First-principles data

We ran PBEsol on Ti4PbSn (P-6m2) (in the Ti4GaSn lattice) and found that its reflectance at 589 nm is 55.05 %, its refractive index at a wavelength of 589 nm is 3.279, its Im(ñ) at 589 nm is 3.297, its refractive index at a wavelength of 193 nm is 2.182 and its Im(ñ) at 193 nm is 2.189.